Calculations on Au on Ga's site in wurtzite GaN (space group P63mc) (charge 0, spin 1, about Cs symmetry, nucleus: Ga with 4 N at 1.94 to 1.95 Å, 3.24 Å from the atom with the most spin, mean of 2 alike) with PBEsol on HSE06 geometries (remark: the ground state is unsure; the isotropic part lacks core polarization) yield a ⁶⁹Ga isotropic hyperfine coupling of -20.5 MHz and a Ga-69 dipolar hyperfine constant A_dip (A∥ = A_iso + 2A_dip) of -0.70 MHz.